1. Cu (Fm-3m, cubic), complex of an interstitial C atom and a substitutional P_Cu defect, 108-atom host supercell: RPBE on rescaled r²SCAN geometries (remark: not checked against measurements; only an order of magnitude, with no vibrational entropy) log₁₀ K_pair at 100 °C (dilute-limit equilibrium ratio of pair concentration to the product of isolated-solute concentrations, all per host atom) 5.3, log₁₀ K_pair at 400 °C (dilute-limit equilibrium ratio of pair concentration to the product of isolated-solute concentrations, all per host atom) 3.3
2. CuAl2 (I4/mcm, tetragonal), interstitial O-O pair, theta-phase crystal structure, 96 atomic sites per supercell: RPBE on rescaled r²SCAN geometries (remark: not checked against measurements; only an order of magnitude, with no vibrational entropy) log₁₀ K_pair at 100 °C (dilute-limit equilibrium ratio of pair concentration to the product of isolated-solute concentrations, all per host atom) 5.6, log₁₀ K_pair at 400 °C (dilute-limit equilibrium ratio of pair concentration to the product of isolated-solute concentrations, all per host atom) 3.3
3. Al (Fm-3m, cubic), substitutional-interstitial Mn-N pair (Mn on the Al site), 108-atom host supercell: RPBE on rescaled r²SCAN geometries (remark: not checked against measurements; takes r2SCAN's k-mesh correction, which is too large for this functional; may not be converged with the k-mesh; only an order of magnitude, with no vibrational entropy) log₁₀ K_pair at 100 °C (dilute-limit equilibrium ratio of pair concentration to the product of isolated-solute concentrations, all per host atom) 2.1, log₁₀ K_pair at 400 °C (dilute-limit equilibrium ratio of pair concentration to the product of isolated-solute concentrations, all per host atom) 1.7
4. Ir (Fm-3m, cubic), Ti_Ir–O_Ir pair (with O off-center), 108-atom host supercell: DFT (r2SCAN) (remark: not checked against measurements; may include binding to the vacancy beside O; the interaction reaches far, so further shells and periodic images may matter; only an order of magnitude, with no vibrational entropy) log₁₀ K_pair at 100 °C (dilute-limit equilibrium ratio of pair concentration to the product of isolated-solute concentrations, all per host atom) 11.6, log₁₀ K_pair at 400 °C (dilute-limit equilibrium ratio of pair concentration to the product of isolated-solute concentrations, all per host atom) 6.6